Calculated properties

r2SCAN ΔSCF on r2SCAN+rVV10 geometries run on fluorinated MgO(111), with 13.1 bridging F per nm², surface Mg atom (bonded to 3 F and 2 O, and to O of the adsorbate; 0.6 Å below the adsorbate-free surface's top heavy atom; one of 3 alike) beside adsorbed atomic O, adsorbate coverage of 1.09 per nm² (remark: its lab check passed, but had no case like this; a bond of the surface opens) finished: core-level Mg 2p3/2 binding-energy shift (relative to the substrate's own line) = 1.02 eV, initial-state part of the Mg 2p3/2 shift (relative to the substrate's own line) = 0.57 eV, final-state (screening) part of the Mg 2p3/2 shift (relative to the substrate's own line) = 0.45 eV